Simulation summary

Task: estimate the DFT (PBEsol) result for ordered Zr0.5Hf0.5C [R-3m] (on the lattice of ZrTaC2) (remark: without LO-TO splitting).
Answer: highest-frequency Γ mode without LO–TO splitting 726 1/cm

Task: estimate the PBE+U result for Cs2Rb2Mn2O5 [C2/c].
Answer: unit-cell parameter a 7.370 angstrom, cell length b 17.89 angstrom, lattice parameter c 7.825 angstrom and β angle of the conventional unit cell 105.7 °

Task: estimate the PET-OMAD-S (machine-learned potential) result for TaVC2 [P-6m2] (at 3 GPa).
Answer: V/N 10 Å^3/atom

Q: What does DFT (PBEsol) give for HfSi2N4 [Imma] (on the lattice of GeSi2N4)?
A: The average nearest-neighbour interatomic distance is 1.790 angstrom and the Hf-site bond length averaged over the 6 nearest neighbours is 2.043 angstrom.

Task: estimate the PET-MAD-S 1.6+D3(BJ) (machine-learned potential) result for ordered Mg0.5Zn0.5O [R3m] (at 4 GPa).
Answer: V/N 11 Å^3/atom

Q: What does DFT (PBE) give for Mg2CdPI2Cl [P4/mmm] (+2% uniaxial strain along [001], other dimensions held)?
A: The average nearest-neighbour interatomic distance is 2.840 angstrom, the minimum distance from Cl to its nearest neighbors is 2.840 angstrom and the maximum first-shell bond length around chlorine is 2.840 angstrom.

Q: What does DFT (PBE) give for ordered Cd0.5Hg0.5S [R3m]?
A: The unit-cell parameter a is 4.223 angstrom, the lattice parameter c is 20.63 angstrom, the crystal density is 5.896 g/cc and the average nearest-neighbour interatomic distance is 2.579 angstrom.

Q: What does PET-OMat-S (machine-learned potential) give for ordered InGa0.5Al0.5S3 [P-6m2] (at 0.5 GPa)?
A: The V/N is 21 Å^3/atom.